Simulation summary

CrCu8 [I4/mmm], (001) surface, 5.4 Å film by HSE (remark: doubtful) → electronic DOS in a window of about ±0.2 eV centered on the Fermi energy 0.284 states/eV per atom
RbKMg<sub>2</sub>H<sub>6</sub> [P4/mmm] by LDA → calculated largest gap near E<sub>F</sub> 1.998 eV, calculated ε(lowest unoccupied) − ε(highest occupied) 1.998 eV